{"compound": "ZB GaAs", "system": "(V_Ga + Sc_Ga) complex, in the lowest-energy configuration along its migration path", "method": "r2SCAN meta-GGA", "remark": "a rival form or path lies close; this method missed its lab check", "lowest diagonal component of the elastic dipole tensor in its principal axes, for charge state -3 and a Fermi level at the valence band edge (positive if it swells the crystal) [eV]": -2.4, "elastic dipole P_mid (intermediate eigenvalue, positive for outward expansion of the crystal), charge -3, EF = VBM [eV]": -0.6, "largest principal value of the elastic dipole tensor in charge state -3 with the Fermi level at the VBM (positive for lattice expansion) [eV]": -0.3}
{"compound": "diamond cubic Si", "space_group": "Fd-3m", "system": "Zn on Si's site next to interstitial Fe, in its lowest form at each charge", "method": "r2SCAN meta-GGA", "lowest principal value of the force dipole tensor at defect charge q = 0 (positive when it dilates the crystal) [eV]": 1.3, "intermediate principal elastic dipole component, charge 0 (sign convention: positive = expansive) [eV]": 2.6, "largest principal value of the elastic dipole tensor in charge state 0 (positive for lattice expansion) [eV]": 5.1}
{"compound": "rock-salt MgO", "system": "(Sc_Mg + Li_Mg) complex, energetically preferred configuration in each charge state", "method": "HSEsol", "remark": "the supercell may bias an open shell's anisotropy; not checked against measurements", "lowest diagonal component of the elastic dipole tensor in its principal axes, for charge state +1 and a Fermi level at the valence band edge (positive if it swells the crystal) [eV]": 3.0, "elastic dipole P_mid (intermediate eigenvalue, positive for outward expansion of the crystal), charge +1, EF = VBM [eV]": 4.4, "largest principal value of the elastic dipole tensor in charge state +1 with the Fermi level at the VBM (positive for lattice expansion) [eV]": 5.7}
{"compound": "2H-AlN", "system": "(Zr_Al + Si_Al) complex, energetically preferred configuration in each charge state", "method": "DD-r²SCAN", "remark": "not checked against measurements", "lowest diagonal component of the elastic dipole tensor in its principal axes, for charge state +1 and a Fermi level at the valence band edge (positive if it swells the crystal) [eV]": 5.3, "elastic dipole P_mid (intermediate eigenvalue, positive for outward expansion of the crystal), charge +1, EF = VBM [eV]": 9.1, "largest principal value of the elastic dipole tensor in charge state +1 with the Fermi level at the VBM (positive for lattice expansion) [eV]": 11.0}
{"compound": "β-Ga₂O₃", "system": "(N_O + Ge_Ga) complex, energetically preferred configuration in each charge state", "method": "HSE06 hybrid DFT", "remark": "the pair may not be bound; not checked against measurements", "lowest diagonal component of the elastic dipole tensor in its principal axes, for charge state +2 and a Fermi level at the valence band edge (positive if it swells the crystal) [eV]": -8.0, "elastic dipole P_mid (intermediate eigenvalue, positive for outward expansion of the crystal), charge +2, EF = VBM [eV]": 3.5, "largest principal value of the elastic dipole tensor in charge state +2 with the Fermi level at the VBM (positive for lattice expansion) [eV]": 7.0}
{"compound": "Ge-I", "system": "(V_Ge + Sn_Ge) complex, energetically preferred configuration in each charge state", "method": "r2SCAN meta-GGA", "lowest diagonal component of the elastic dipole tensor in its principal axes, for charge state -1 and a Fermi level at the valence band edge (positive if it swells the crystal) [eV]": -18.8, "elastic dipole P_mid (intermediate eigenvalue, positive for outward expansion of the crystal), charge -1, EF = VBM [eV]": -3.2, "largest principal value of the elastic dipole tensor in charge state -1 with the Fermi level at the VBM (positive for lattice expansion) [eV]": 1.9}
{"compound": "hexagonal GeO₂", "system": "(N_O + Hf_Ge) complex, energetically preferred configuration in each charge state", "method": "HSE06 hybrid DFT", "remark": "the pair may not be bound; the supercell may bias an open shell's anisotropy; not checked against measurements", "lowest principal value of the force dipole tensor at defect charge q = 0 (positive when it dilates the crystal) [eV]": 1.9, "intermediate principal elastic dipole component, charge 0 (sign convention: positive = expansive) [eV]": 4.4, "largest principal value of the elastic dipole tensor in charge state 0 (positive for lattice expansion) [eV]": 8.1}
{"compound": "α-Al2O3", "space_group": "R-3c", "system": "S on O's site, in its lowest form at each charge", "method": "HSE06 hybrid DFT", "remark": "not checked against measurements", "lowest principal value of the force dipole tensor at defect charge q = 0 (positive when it dilates the crystal) [eV]": 15.2, "intermediate principal elastic dipole component, charge 0 (sign convention: positive = expansive) [eV]": 21.2, "largest principal value of the elastic dipole tensor in charge state 0 (positive for lattice expansion) [eV]": 29.8}
{"compound": "wurtzite GaN", "space_group": "P63mc", "system": "Mn on Ga's site next to Sn on Ga's site, in its lowest form at each charge", "method": "DD-r²SCAN", "remark": "the pair may not be bound; not checked against measurements", "lowest diagonal component of the elastic dipole tensor in its principal axes, for charge state +2 and a Fermi level at the valence band edge (positive if it swells the crystal) [eV]": 3.3, "elastic dipole P_mid (intermediate eigenvalue, positive for outward expansion of the crystal), charge +2, EF = VBM [eV]": 10.2, "largest principal value of the elastic dipole tensor in charge state +2 with the Fermi level at the VBM (positive for lattice expansion) [eV]": 15.3}
{"compound": "cubic Sc₂O₃", "system": "(V_Sc + Mg_Sc) complex, energetically preferred configuration in each charge state", "method": "r2SCAN meta-GGA", "remark": "the supercell may bias an open shell's anisotropy; not checked against measurements", "lowest diagonal component of the elastic dipole tensor in its principal axes, for charge state -1 and a Fermi level at the valence band edge (positive if it swells the crystal) [eV]": -6.3, "elastic dipole P_mid (intermediate eigenvalue, positive for outward expansion of the crystal), charge -1, EF = VBM [eV]": 5.0, "largest principal value of the elastic dipole tensor in charge state -1 with the Fermi level at the VBM (positive for lattice expansion) [eV]": 6.9}
{"compound": "baddeleyite-type HfO₂", "system": "(Cuᵢ + Lu_Hf) complex, energetically preferred configuration in each charge state", "method": "DD-r²SCAN", "remark": "the supercell may bias an open shell's anisotropy; not checked against measurements", "lowest diagonal component of the elastic dipole tensor in its principal axes, for charge state +1 and a Fermi level at the valence band edge (positive if it swells the crystal) [eV]": 7.0, "elastic dipole P_mid (intermediate eigenvalue, positive for outward expansion of the crystal), charge +1, EF = VBM [eV]": 14.0, "largest principal value of the elastic dipole tensor in charge state +1 with the Fermi level at the VBM (positive for lattice expansion) [eV]": 21.5}
{"compound": "α-quartz SiO2", "space_group": "P3221", "system": "Au on Si's site, in its lowest form at each charge", "method": "HSE06 hybrid DFT", "remark": "depends on the cell's size; not checked against measurements", "lowest diagonal component of the elastic dipole tensor in its principal axes, for charge state -1 and a Fermi level at the valence band edge (positive if it swells the crystal) [eV]": -3.8, "elastic dipole P_mid (intermediate eigenvalue, positive for outward expansion of the crystal), charge -1, EF = VBM [eV]": 8.1, "largest principal value of the elastic dipole tensor in charge state -1 with the Fermi level at the VBM (positive for lattice expansion) [eV]": 20.4}